First-principles data

[GGA-PBEsol] CeB2C2 (P4/mbm): enthalpy of formation = -0.44 eV/atom
[r2SCAN+rVV10] orthorhombic Ru1 Si2 (Cmce), (211) surface: specific surface energy = 2.17 J/m²
[the study of adsorption in HSE06 (starting from r2SCAN's structures)] tetragonal BaTiO3 (P4mm), (210) surface: OH adsorption energy (HSE06) = 1.50 eV
[HSE] tetragonal Cu2 Mo1 O4 (I4₁/amd): mean atomic volume = 17.4 Å^3/atom
[r²SCAN] orthorhombic F11 Hf2 Nd1 (Ibam): mean atomic volume = 15.1 Å^3/atom
[HSE] KGeTaO5 (C2/c): computed minimum direct band gap = 5.14 eV, volumetric mass density = 5.61 g/cm^3, energy above the convex hull of competing phases = 33 meV atom⁻¹
[r2SCAN+rVV10] Zn4TeSe3 (R3m): modulus of elasticity in shear = 28 GPa, elastic modulus (E) = 74 GPa
[r²SCAN] rhombohedral Li2 Nb1 O6 Ta1 (R3): static relative permittivity = 36.9
[RPA, on RPBE's structures] 1T-titanium diselenide, (0001) surface, sites: 1: RPA adsorption energy of H = 0.81 eV
[PBE0] monoclinic Mg8 Mn1 O32 Sc15 (C2/m) (remark: the magnetic order is undecided): total magnetic moment per atom = 0.07 Bohr magnetons per atom
[r2SCAN+rVV10] orthorhombic Al1 C3 Sc3 (Pmma): total magnetic moment per atom = 0.00 Bohr magnetons per atom
[r²SCAN] AlB2-type gadolinium diboride: enthalpy of formation = -0.52 eV/atom
[r²SCAN] tetragonal B2 Cr1 Mg2 Rh5 (P4/mbm): volumetric mass density = 8.26 g/cm^3, energy above the convex hull of competing phases = -18 meV atom⁻¹, E_coh per atom = 5.16 eV/atom, N(E_F) = 0.27 per eV per atom
[r²SCAN] hexagonal Al2 Ca1 Ni3 (P6/mmm): volumetric mass density = 5.02 g/cm^3, energy above the convex hull of competing phases = 22 meV atom⁻¹, E_coh per atom = 4.34 eV/atom, N(E_F) = 0.29 per eV per atom
[r2SCAN+rVV10] Sc2C (P-3m1): largest local moment = 0.10 μ_B, magnetization = 0.00 T, absolute value of the spin polarization at E_F = 0.00 %, energy of the lowest non-ferromagnetic order relative to the ferromagnetic state = -27 meV per magnetic atom
[r²SCAN] hexagonal B1 Be1 Ta1 (P6̄m2): mean atomic volume = 9.9 Å^3/atom